Simulation summary

ScAu4 in C2/m | DFT (PBEsol) | mean Sc-site bond distance (CN = 12): 2.892 Å